Calculations on ordered Ge0.4Si0.6 (space group R3m) ((0001)-plane biaxial strain: +1%) with DFT (PBEsol) yield a length of lattice vector c of 47.60 Å, a calculated density of 3.565 g/cm3, an avg. NN distance rNN of 2.385 Å, a smallest first-neighbour distance of germanium of 2.400 Å, a first-shell Ge bond distance (max.) of 2.453 Å and a lattice strain Δd/d0 of the (0001) planes of -0.416 %.
With r2SCAN+rVV10, we obtain for B2O3 (space group R-3c) (remark: doubtful: two programs disagree under rev-vdW-DF2) a length of lattice vector c of 17.49 Å.
With r2SCAN+D3(BJ), we obtain for CdAl2SnO6 (space group P-3m1) ((0001)-plane biaxial strain: +0.75%) (remark: doubtful: two programs disagree under rev-vdW-DF2) a length of lattice vector c of 13.13 Å.
Calculations on Cs2Pt (caesium platinide) (space group P63/mmc) with DFT (PBEsol) yield a length of lattice vector c of 7.659 Å and a calculated density of 7.204 g/cm3.
With DFT (PBE), we obtain for Nb5C2N3 (space group R-3m) ((10-10)-plane biaxial strain: +0.5%) a length of lattice vector c of 38.99 Å, a calculated density of 7.947 g/cm3, an avg. NN distance rNN of 2.205 Å, a smallest first-neighbour distance of carbon of 2.183 Å, a first-shell C bond distance (max.) of 2.193 Å and a lattice strain Δd/d0 of the (10-10) planes of -0.380 %.
With r2SCAN meta-GGA, we obtain for L10 AgAu (uniaxially strained by -1% along [100]) a length of lattice vector c of 4.201 Å, a calculated density of 14.56 g/cm3, an avg. NN distance rNN of 2.857 Å, a smallest first-neighbour distance of silver of 2.857 Å, a first-shell Ag bond distance (max.) of 2.924 Å and a mean strain normal to the load axis of 0.449 %.
With rev-vdW-DF2, we obtain for h-boron nitride (space group P63/mmc) (uniaxially strained by +1% along [1-100]) a length of lattice vector c of 6.551 Å, a calculated density of 2.288 g/cm3, an avg. NN distance rNN of 1.452 Å, a smallest first-neighbour distance of nitrogen of 1.452 Å, a first-shell N bond distance (max.) of 1.460 Å and a mean strain normal to the load axis of -0.082 %. Measurements on unstrained BN (hexagonal, P63/mmc) find a = 2.5, c = 6.65 Å and a density of 2.25 g/cm³ (theoretical).
With rev-vdW-DF2, we obtain for LiAuTaCl6 (space group R3) (uniaxially strained by -1% along [1-100]) a length of lattice vector c of 17.45 Å, a calculated density of 4.797 g/cm3, an avg. NN distance rNN of 2.424 Å, a smallest first-neighbour distance of gold of 2.479 Å, a first-shell Au bond distance (max.) of 2.506 Å and a mean strain normal to the load axis of 0.355 %.